Simulation summary

Task: estimate the LAK on r2SCAN geometries result for an In atom (bonded to 5 O; 3.76 Å from the defect) at two interstitial H from a split H2 (charge 0; as one H on metal and a hydroxyl; the metals nearest to either H are Zn at 1.9 Å, In at 1.9 Å, Ga at 2.4 Å, In at 2.5 Å and Zn at 3.2 Å) in low-density amorphous InGaZnO4 (4.75 g/cm³) (remark: such values missed their lab check, which had only other elements; a learned potential made the glass).
Answer: quadrupole coupling C_Q of ¹¹⁵In -174 MHz

Task: estimate the LAK on r2SCAN geometries result for an O atom (bonded to 1 In and 2 Ga; 3.44 Å from the defect) at an O vacancy (charge +2; the missing O was bonded to 2 Ga and 1 Zn; nearest metals Ga at 2.0 Å, Ga at 2.3 Å, Ga at 2.6 Å, Zn at 2.7 Å and In at 3.4 Å) in amorphous phase of In-Ga-Zn-O with 1:4:1 cation stoichiometry (remark: such values missed their lab check; a learned potential made the glass; includes a lasting rearrangement of the glass).
Answer: quadrupole coupling C_Q of ¹⁷O 4.60 MHz

Q: What does r2SCAN on r2SCAN+rVV10 geometries give for an O atom (bonded to C; O-C 1.14 Å; one of 2 alike) of intact adsorbed dicobalt hexacarbonyl tert-butylacetylene on bare (0001) β-Si3N4 (coverage 0.67 × 10¹⁴ cm⁻²) (remark: the surface is metastable, as it has a lower form; partly dissociated, with a bond stretched by over 18%; at best metastable, as a reacted form is lower; a bond of the surface opens)?
A: The Bader charge of O (ground state) is -1.11 e.

Q: What does harmonic transition-state theory on RPBE//rev-vdW-DF2 give for scission of Ti(C6H6)2* into Ti(C6H6)* and C6H6* on Si-terminated TiSi2 (111) in the C54 structure, precovered with 8.8 silicon atoms per nm² (in-plane cell area 1.82 nm²) (remark: the search may have missed a lower arrangement of the layer; DFT didn't follow the whole path; may be too fast, as any rise to the separated fragments isn't counted)?
A: The log10 of the forward rate constant in s⁻¹ (200 °C) is 11.2, the log10 of the forward rate constant in s⁻¹ (300 °C) is 11.9, the log10 of the forward rate constant in s⁻¹ (400 °C) is 12.4 and the log10 of the reaction probability per collision from the gas (300 °C) is -2.8.

Q: What does r2SCAN+rVV10 give for Co-doped wurtzite ZnO with Co on 16.7% of cation sites (zero stress, single Zn40Co8O48 SQS, homogeneous polarization switching via the nonpolar h-BN-like phase) (remark: an electronic state is unsure)?
A: The volume per cation site (at the transition state) is 22.38 Å³ and the c/a ratio (at the transition state) is 1.297.

Q: What does r2SCAN give for B on C's site with added H near the interface of SiO2 on 4H-SiC(11-20) (2.2 Å into the 4H-SiC from interface 1) (remark: one site in one model; a metastable level in HSE06; the same calculation in HSE06 missed its lab check)?
A: The transition level above valence band of 4H-SiC (+1/0) is 0.03 eV.

Q: What does r2SCAN-D4/SMD//B3LYP-D4 give for the Ga–As bond-breaking step in the wet etching of GaAs (modeled by the Ga(OH)2(H2O)-AsH2 cluster) by CH3COOH(aq) (extra explicit waters: 3, etchant: 1 M, path: new group binds to the metal first) (remark: this method missed its lab check; the metal has fewer neighbors than in many solids, so may react far more easily than its film; the metal may hold too few waters; ωB97M-V's barriers on metals are below measured ones)?
A: The Gibbs energy barrier at 25 °C (largest rise from the reactants or any minimum reached first) is 64.8 kJ/mol and the log10 of the Eyring rate per bond in s⁻¹ (25 °C, 1 mol/L of etchant) is 1.4.

Task: estimate the HISS result for a germanium vacancy (V_Ge) near the interface of SiO2 with (001)-oriented Si0.5Ge0.5 biaxially strained to match silicon (depth 9.0 Å into Si0.5Ge0.5 measured from interface 2, site with 2 Ge and 2 Si bonding partners, Fermi energy at the Si0.5Ge0.5 VBM, μ_Ge referenced to Ge) (remark: one site in one model; not checked against measurements).
Answer: formation energy (charge +1) 4.09 eV and formation energy (charge -4) 8.08 eV

Task: estimate the rev-vdW-DF2 result for the reaction SiCl3OC(CH3)(CHC(CH3)(O))* → SiCl2OC(CH3)(CHC(CH3)(O))* + Cl* on Ni/Si-terminated NiSi(010) (axes b < a < c) (remark: this method missed its lab check; a lower, chelated state may have been missed).
Answer: activation barrier from the adsorbed reactant 0.65 eV

Task: estimate the HSE06-D3//r2SCAN+rVV10 result for InMe3 adsorbed on GaAs(110), with one OH on each top Ga and one H on each top As (coverage 0.74 per nm², reacted: split into InC2H8O (with H2O from the surface, unbound) and CH3 (on Ga), 1 In-C bond opened) (remark: not checked against measurements; the surface is metastable, as it has a lower form; other products may be lower).
Answer: reactive adsorption energy from the gas (negative if exothermic) -1.86 eV

Q: What does LAK on r2SCAN geometries give for an O atom (of a hydroxyl; neighbours Zn at 1.95 Å (which has 4 O), Zn at 2.03 Å (5 O), In at 2.40 Å (5 O); H at 0.970 Å; 0.97 Å from the defect) at interstitial H (charge -1; as a hydroxyl; nearest metals Zn at 2.5 Å, Zn at 2.5 Å, In at 2.7 Å, Ga at 2.7 Å and Zn at 3.2 Å) in amorphous phase of In-Ga-Zn-O with 2:1:3 cation stoichiometry (remark: such values missed their lab check; a learned potential made the glass; it may ionize in a larger cell; metals trap two of the electrons, and in HSE06 such forms are almost never as stable as charge +1)?
A: The quadrupole coupling C_Q of ¹⁷O is -6.40 MHz and the field-gradient asymmetry η is 0.52.

Task: estimate the HSE06 on r2SCAN geometries result for Ga-doped wurtzite CdSe (P6₃mc) with Ga on 2.78% of the Cd sites (4.9×10²⁰ cm⁻³) (neutral dopant repeated periodically, cell clamped at the dopant-free r2SCAN+rVV10 lattice, SO coupling ignored) (remark: not checked against measurements).
Answer: dopant scattering potential for electrons (rms matrix element times cell volume, between states 0.45 Å⁻¹ apart and 0.98 eV from the band edge) 240 eV Å³